First-principles data

Within HSE06, a slab cut parallel to the (111) plane of VPd₃ (ca. 11 Å thick, outermost palladium exchanged for zinc) (remark: doubtful) is found to have a work function Φ of 4.29 eV.
Within HSE12, the (110) surface of Y2IrNi (Amm2) (8.4 Å film) is found to have a work function Φ of 3.42 eV.